DFT results

With ωB97M-V with measured sublimation enthalpies, we obtain for the reaction Mo(PhMe)2(g) + 14 O2(g) → Mo(s) + 14 CO2(g) + 8 H2(g) (remark: this method missed its lab check) a 298 K reaction enthalpy of -58.52 eV. Calculations on the reaction of RuO4(g) with 4 CO(g) to give Ru(s) and 4 CO2(g) with CCSD(T) with measured sublimation enthalpies yield a 298 K reaction enthalpy of -9.43 eV.